First-principles data

Compound & Case & Method & Remark & Shortest bond length Si-C [Å] & Longest bond length Si-C [Å] & Bond length Si-O (to the surface) [Å] & Height above the adsorbate-free surface's top heavy atom [Å] \\
\hline
Si0.5Ge0.5(100), with OH on each dimer's Si and H on its Ge, on alternate sides of the row & Si atom (in C3H9Si; bonded to 3 C, and to O of the surface) of reacted SiHMe3 (split into C3H10OSi (with OH from the slab, with no bond to the surface) and H (on Si)), coverage 0.82 per nm² & r2SCAN+rVV10 & one random arrangement of the alloy; other products may be lower & 1.87 & 1.89 & 1.65 & 1.6 \\